First-principles data

crystal; case; method; remark; ²⁷Al C_Q [MHz]; asymmetry parameter of the electric-field-gradient (EFG) tensor; net spin within the atom's Voronoi cell [electrons]; s contribution to the site's PAW-sphere spin magnetisation [electrons]; l = 1 component of the spin population in the atom's PAW sphere [electrons]; d-orbital spin population in the atom's PAW sphere [electrons]
w-aluminium nitride; Zr_Al–Hf_Al center, charge 0, spin 1, about Cs symmetry, nucleus: Al with 4 N at 1.82 to 1.90 Å, 3.22 Å from the atom with the most spin, mean of 2 alike; HSE06; the ground state is unsure; 2.97; 0.81; 0.015; 0.003; 0.005; 0.002
corundum (aluminium oxide); Zn_Al–C_O center, charge +2, spin 1/2, about C1 symmetry, nucleus: Al with 5 O at 1.84 to 1.99 Å and 1 C at 2.18 Å, 2.18 Å from the atom with the most spin; HSE06; -; 5.18; 0.10; 0.028; 0.002; 0.009; 0.008